{"compound": "bare Mo(110) vs. AlN(0001) with every outermost Al atom capped, NH2:NH3 = 3:1", "system": "initial uptake of MoO2Cl2 with no inhibitor, precursor pressure of 10 Pa", "method": "transition-state theory on rev-vdW-DF2//r2SCAN+rVV10 (no better than guessing on published processes)", "remark": "this method missed its lab check on sticking probabilities; first steps on ideal surfaces, not a film's selectivity; the limits are for a further step that takes 1 s or no time; this approach missed its lab check on selectivity; uptake on AlN is rough; uptake on Mo(110) may be too high", "lower limit of the common logarithm of the Mo(110)-to-AlN uptake-rate ratio at 250 °C": 3.9, "lower limit of the common logarithm of the Mo(110)-to-AlN uptake-rate ratio at 400 °C": 4.4, "lower limit of the common logarithm of the Mo(110)-to-AlN uptake-rate ratio at 550 °C": 4.6, "upper limit of log10(R_Mo(110)/R_AlN) for uptake at 250 °C": 7.1, "upper limit of log10(R_Mo(110)/R_AlN) for uptake at 400 °C": 6.8, "upper limit of log10(R_Mo(110)/R_AlN) for uptake at 550 °C": 6.6}